According to r²SCAN+U, FeMoO₄ (ferrous molybdate) (C2) has an electron DOS mass mde of 5.4 mₑ, an effective density of states in the conduction band at 300 K of 3.2e+20 cm^-3, a splitting between the lowest CB and the next like-spin CB of 0.23 eV, a hole mass of 45 mₑ, a valence band DOS mass of 19 mₑ and an effective density of states for holes at T = 300 K of 2e+21 cm^-3. At the r²SCAN+U+rVV10 level, SnV2Cl6 (C2/m) shows a closest V–Cl contact distance of 2.49 Å and a closest Sn–Cl contact distance of 2.81 Å. According to r²SCAN+U+rVV10, MnNaRbCl₄ (P2₁/m) has a closest Mn–Cl contact distance of 2.33 Å, a closest Na–Cl contact distance of 2.76 Å and a closest Rb–Cl contact distance of 3.14 Å. At the r²SCAN level, InVIr₂ (P4/mmm) (remark: With all its spins parallel, the crystal lies 2.3 meV per spin above this order in r2SCAN, which is far more than in the model. So its spins don't follow the model, and none of these values can be relied on) shows a θCW of 294 K. According to r²SCAN+rVV10, LaRbTeSe (R3m) has an electric field gradient Vzz at Rb of -3.03 ×10²¹ V/m², an asymmetry parameter η of the Rb EFG tensor of 0.00, a magnitude of CQ(Rb) of 9.77 MHz, a highest-frequency Rb NQR line of 4.88 MHz, an electric field gradient Vzz at La of 3.63 ×10²¹ V/m² and an asymmetry parameter η of the La EFG tensor of 0.00. At the r²SCAN level, BaCm₂F₈ (C2/m) shows a splitting between the top valence band and the next same-spin band of 0.00 eV. According to r²SCAN+rVV10, Na3Sm2DySe6 (C2/m) has a closest Dy–Se contact distance of 2.87 Å, a closest Sm–Se contact distance of 2.91 Å and a closest Na–Se contact distance of 3.00 Å. According to r²SCAN+rVV10, CaKGeBr₅ (C2/c) has a hull distance of 57 meV/atom, an E_coh per atom of 3.36 eV atom⁻¹ and a crystal density of 3.36 g/cm³.